When Os on Mo's site in MoSi2 (space group I4/mmm) is calculated with DFT-r2SCAN, the QTAIM atomic charge q(Os) is -1.14 e, the atomic magnetic moment of osmium is 0 Bohr magnetons, the defect relaxation volume is -2.3 Å3, the minimum Os-Si distance is 2.63 Å and the minimum Os-Mo distance is 3.17 Å.

We ran r2SCAN+rVV10 on the reaction 1/2 I2(g) → I(surface) on InP (110) surface, bare before adsorption, with 10.9 × 10¹⁴ I atoms/cm² adsorbed (1.47 nm² cell) (remark: this method missed its lab check on metals; a rebuilt layer, which a real surface needn't reach) and found that its mean reaction energy between zero coverage and this coverage is -1.05 eV and its average reaction energy from 8.2 per nm² to this coverage is -0.52 eV.

When Ru_Al at the RuAl(110)/α-quartz SiO<sub>2</sub>(0001) coincidence interface with O-terminated SiO<sub>2</sub> (one antisite atom per 1.26 nm², matched at 10:6 surface cells, rotated by 0°, SiO2 strained by 1.1% and -1%) is calculated with RPBE (remark: the same calculation in r2SCAN missed its lab check; an idealized interface, with no sites tried inside the SiO2; the partner has distorted; the host has moments that may be an artifact; the interface was relaxed in a higher electronic state; the conductor would break within itself first; the fracture surfaces are metastable; the bare oxygen-rich face may have a lower form), the ΔW<sub>sep</sub> per antisite (Rice–Wang), antisite on the RuAl fracture surface, negative if embrittling is -0.48 eV.

We ran DFT-HSE06 on a Hg<sub>Sn</sub> center in rutile stannic oxide (in its lowest form at each charge) (remark: the supercell may bias an open shell's anisotropy; not checked against measurements) and found that its CTL (0/-1) referenced to the valence band edge, cell volume changed hydrostatically by -1.5% is 1.668 eV, its CTL (0/-1) referenced to the valence band edge, cell volume changed hydrostatically by +1.5% is 1.545 eV, its Fermi level above E<sub>V</sub> at which the stable charge state changes between 0 and -1, with -2% biaxial strain in the (001) plane is 1.650 eV, its ε(0/-1) − E<sub>VBM</sub> under [100] uniaxial stress at -1% strain is 1.616 eV and its ε(0/-1) − E<sub>VBM</sub> under [100] uniaxial stress at +1% strain is 1.602 eV.

When N-covered Ag(111) at a coverage of 3.5 N atoms/nm², starting from the clean surface (0.86 nm² cell) is calculated with rev-vdW-DF2//r2SCAN+rVV10 (remark: a rebuilt layer, which a real surface needn't reach; r2SCAN+rVV10 missed its lab check on level shifts), the work function Φ is 5.13 eV and the ΔΦ relative to the unmodified surface is 0.39 eV.

We ran DFT-r2SCAN on a Ga atom (bonded to 4 O; 2.26 Å from the defect) at an O vacancy holding two H (charge +2; as one H on metal and a hydroxyl; the missing O was bonded to 2 In and 2 Zn; nearest metals In at 2.1 Å, In at 2.1 Å, Zn at 2.2 Å, Zn at 2.5 Å and Ga at 3.4 Å) in melt-quenched amorphous InGaZnO<sub>4</sub> (quench rate 3 K/ps) (remark: not checked against measurements; a learned potential made the glass; without the cell's charged background, about 0.2 eV higher per unit of positive charge; with the core hole its sign may differ) and found that its initial-state chemical shift of the Ga 1s binding energy from its mean in the defect-free film is 0.28 eV and its Ga 1s BE shift (initial state only, same atom, defective minus pristine) is 0.50 eV.

We ran RPBE on r2SCAN geometries on Sc migration by the vacancy mechanism in W (space group Im-3m) (on W's site, paired with a vacancy of W) (remark: the same calculation in r2SCAN missed its lab check on differences between solutes) and found that its intrinsic diffusion activation energy (equilibrium vacancies) is 4.84 eV and its activation energy for diffusion with a frozen-in vacancy concentration is 1.60 eV.

When one adsorbed gold atom at a step with a triangular microfacet (B type) on the (111) surface of platinum is calculated with transition-state theory on RPBE with PBEsol's prefactor (remark: the same calculation in r2SCAN+rVV10 missed its lab check on barriers; the program warned about an electronic state; only a scale, as the barrier is under 3 kT), the hop frequency per pathway on the terrace at 250 °C is 7.5e+10 s⁻¹ and the hop frequency per pathway on the terrace at 400 °C is 1.4e+11 s⁻¹.

When Mo(CO)6 adsorbed on fluorinated wurtzite ZnO(10-10), with 11.9 F per nm² (coverage 0.75 per nm², intact) is calculated with HSE06-D3//r2SCAN+rVV10 (remark: not checked against measurements; the surface is metastable, as it has a lower form), the adsorption energy (negative if bound) is -0.69 eV.

We ran B3LYP-D4/C-PCM with 12 explicit outer waters on [Mn(C<sub>6</sub>H<sub>5</sub>O<sub>7</sub>)(H<sub>2</sub>O)<sub>3</sub>] (solvent: water) (octahedral, quintet, ligand bound by 1 alcohol O and 2 carboxyl O, protonated at carboxyl O; ligand, in any protonation state: citrate) and found that its average manganese–alcohol O bond length is 1.873 Å, its average bond distance between Mn and the carboxyl O of the ligand is 2.065 Å, its average Mn–O<sub>w</sub> bond distance is 2.065 Å, its n<sub>HB</sub> donated to outer-shell waters is 6 and its count of accepted hydrogen bonds from outer-sphere water is 6.

When [TeO(C<sub>3</sub>H<sub>2</sub>O<sub>4</sub>)(OH)<sub>4</sub>]²⁻(aq) (octahedral, singlet, ligand bound by 1 carboxyl O; ligand, in any protonation state: malonate) is calculated with ωB97M-V/SMD//B3LYP-D4 with no outer waters, the Wiberg bond order between tellurium and the coordinated carboxyl oxygen is 0.36, the tellurium–oxo Wiberg bond order (WBO) is 0.94, the minimum Te–OH Wiberg bond order is 0.56 and the Te–OH Wiberg bond order (highest value) is 0.61.

When the aqueous cleavage of the Ge-O bond of GeF3-OSi(OH)3 (a cluster model of a silicate of Ge) by OH⁻ (3 further explicit waters, etchant at 1 mol/L, associative path) is calculated with ωB97M-V/SMD//B3LYP-D4 (remark: this method missed its lab check; the change with temperature is unreliable), the activation free energy at 80 °C (largest rise from the reactants or any earlier minimum) is 41.2 kJ mol⁻¹ and the log10(k<sub>Eyring</sub>/s⁻¹) per bond at 80 °C with 1 mol/L etchant is 6.8.

We ran LAK on r2SCAN geometries on InAlP<sub>2</sub>:Cd (P-4m2, [Cd] = 3.4×10²⁰ cm⁻³, 3.12% of Al sites) (ordered alloy, periodic array of neutral dopants, at the undoped r2SCAN lattice, no spin-orbit coupling) (remark: the same calculation in HSE06 missed its lab check) and found that its theoretical carrier-induced bandgap shift at matched hole density (undoped host, uniform neutralising background) is 0.012 eV, its hole optical effective mass (undoped host, same hole concentration, jellium background) is 0.637 m0 and its bare plasma energy of the undoped host with the same number of holes in jellium is 0.858 eV.

We ran r2SCAN+rVV10 on a shorted BaTiO<sub>3</sub>-based FeCAP (P4mm phase, (001) orientation) with V(001) electrodes (17 cation planes thick, ending in BaO, bcc V strained to fit the film, started as one domain, polarity named as it started, at the interface that the polarization points away from) (remark: not checked against measurements; the electrode is strained by up to 5.9%; the film split into two opposed domains, so its polarization and field are only means) and found that its interfacial O–V contact density (O in the film, V in the electrode) is 6.4 per nm², its length of the shortest contact between oxygen in the film and vanadium in the electrode is 1.81 Å, its mean interfacial bond length between film O and electrode V is 1.81 Å, its interfacial Ba–V contact density (Ba in the film, V in the electrode) is 31.8 per nm², its length of the shortest contact between barium in the film and vanadium in the electrode is 2.87 Å and its mean interfacial bond length between film Ba and electrode V is 3.48 Å.

When Mn on Ga's site next to P on N's site in wurtzite GaN (space group P63mc) (charge +2, spin 1, about C3v symmetry, nucleus: Ga with 3 N at 1.92 Å and 1 P at 2.27 Å, 3.7 Å from the atom with the most spin, mean of 3 alike) is calculated with PBEsol on HSE06 geometries (remark: the isotropic part lacks core polarization), the A<sub>iso</sub>(⁶⁹Ga) is 9.97 MHz and the ⁶⁹Ga anisotropic hyperfine parameter b (A∥ = a + 2b) is 3.43 MHz.

We ran PBE0-D3(BJ)/SMD//B3LYP-D4 on aqueous Ge–Ge hydrolysis of the germanium model cluster Ge(GeH<sub>3</sub>)(OH)<sub>2</sub>–GeH<sub>3</sub> (1 further explicit water, in pure water, direct path with no adduct) (remark: this method missed its lab check; the change with temperature is unreliable; ωB97M-V's barriers for Ge and SiGe are far above those from measured etch rates) and found that its base-10 logarithm of the per-bond Eyring rate (s⁻¹) in neat water at 80 °C is -10.7 and its base-10 logarithm of the per-bond Eyring rate (s⁻¹) in neat water at 160 °C is -7.6.

When the splitting of surface-bound CH<sub>3</sub>CH(CH<sub>3</sub>)OH into surface-bound CH<sub>3</sub>CH(CH<sub>3</sub>)O and H on the molybdenum (110) surface already carrying 2.3 ethylcyclopentadienyl ligands per square nanometer (1.75 nm² cell) is calculated with harmonic transition-state theory on r2SCAN+rVV10//rev-vdW-DF2 (remark: the same calculation in rev-vdW-DF2 missed its lab check on clean surfaces' barriers; any barrier to entering the layer is left out; may be too fast, as any rise to the separated fragments isn't counted), the log10 of the reactive sticking coefficient at 300 °C, neglecting site blocking by the layer is -0.1.

We ran optB86b-vdW on r2SCAN geometries on solute Mn atoms in zirconium (Zr) (space group #194) (remark: the same calculation in r2SCAN missed its lab check) and found that its activation energy for interstitial diffusion at equilibrium, referenced to the most stable site is 0.78 eV.

When a C atom (in C2H6Al; bonded to 3 H and Al, and to Ti of the surface) of reacted AlHMe2 (split into C2H6Al (on Si and Ti) and H (on Si and Ti)) on pristine (001) facet of C54-type TiSi<sub>2</sub> (coverage 0.64 per nm²) is calculated with RPBE ΔSCF on r2SCAN+rVV10 geometries (remark: its lab check passed, but had no case like this; the thin slab distorts; the surface is metastable, as it has a lower form; other products may be lower), the C 1s BE (vs. E<sub>F</sub>, one-point calibration to experiment) is 284.29 eV.

When a Ti atom (in C9H21O3Ti; bonded to 3 O, and to 2 O of the surface) of reacted Ti(OiPr)4 (split into C9H21O3Ti (on O and Zr) and C3H7O (on Zr)) on clean m-ZrO<sub>2</sub>(-111) (coverage 0.56 per nm²) is calculated with HSE06 ΔSCF on r2SCAN+rVV10 geometries (remark: not checked against measurements; other products may be lower; less sure, as electrons probably drifted into a level that the hole pulls down; less sure for a transition metal in a compound), the core-level Ti 2p3/2 binding-energy shift (relative to Ti bonded to 4 O in gaseous Ti(OiPr)4) is 0.39 eV.

We ran PW6B95-D3(BJ)//ωB97X-D3(BJ) on the gas-phase abstraction Rh(Me-amd)(CO)2 + F → Rh(CH3NC(CH3)NCH2)(CO)2 + HF (Me-amd: N,N'-dimethylacetamidinate) (remark: the same calculation in ωB97M-V missed its lab check on transition metals' reaction enthalpies) and found that its 298 K reaction enthalpy is -209.1 kJ mol⁻¹.

We ran ωB97X-D3(BJ) on the product complex of the gas-phase ligand exchange SiH(CH3)2(N(CH3)2) + Al(CH3)3 → Si(CH3)3(N(CH3)2) + AlH(CH3)2 (singlet) and found that its molar entropy at 298 K and 1 bar referenced to the isolated reactants is -219.1 J/(mol K), its N–Al distance for the extra bond between the two reactants is 2.07 Å, its Mayer bond order (MBO) of the additional N–Al bond linking the reactants is 0.45 and its total Hirshfeld charge of the reactant 1 fragment is 0.18 e.

When a surface Cu atom (bonded to 9 Cu, and to Br of the adsorbate; level with the adsorbate-free surface's top heavy atom; one of 3 alike) beside reacted SiH2Br2 (split into BrH2Si (on Cu) and Br (on Cu)) on adsorbate-free Cu (111) facet (coverage 1.14 per nm²) is calculated with r2SCAN ΔSCF on r2SCAN+rVV10 geometries (remark: its lab check passed, but had no case like this; other products may be lower), the Cu 2p3/2 BE (vs. E<sub>F</sub>, one-point calibration to experiment) is 932.59 eV, the ΔBE(Cu 2p3/2) vs. the substrate peak is -0.21 eV, the initial-state Cu 2p3/2 chemical shift referenced to the substrate signal is -0.32 eV and the final-state (screening) contribution to the Cu 2p3/2 binding energy shift from the substrate line is 0.11 eV.

When a vacancy of O next to interstitial H in theta-Al2O3 (space group C2/m) (charge 0, spin 1/2, on the O site with 3 Al at a mean 1.79 Å, about Cs symmetry, nucleus: Al with 1 H at 1.72 Å and 5 O at 1.85 to 2.01 Å, 3.37 Å from the atom with the most spin) is calculated with DFT-HSE06 (remark: this charge is never the stable one), the atomic spin population (Voronoi partitioning) is 0.056 electrons, the s contribution to the site's PAW-sphere spin magnetisation is 0.026 electrons, the l = 1 component of the spin population in the atom's PAW sphere is 0.032 electrons and the d-projected spin magnetization within the atom's PAW sphere is 0.011 electrons.